We ran PBEsol on KAuH2 (Immm) and found that its E_form is -0.13 eV atom⁻¹.

We ran vdW-DF2 on SrMgZrPt2 (I-4m2) and found that its E_form is -1.02 eV atom⁻¹.